Simulation summary

Q: What does TASK give for an O dangling bond (backed by one Si) near the interface of SiO2 on Si(001) (model 3) (5.4 Å into the amorphous SiO2 from interface 1) (remark: one site in one model; one charge is only metastable; the same calculation in HSE06 missed its lab check)?
A: The ε(0/-1) − E_VBM, Si is -0.59 eV.